At the HSE06 level, KO8 (space group I4mm, no. 107) shows a calculated bandgap of 0.00 eV.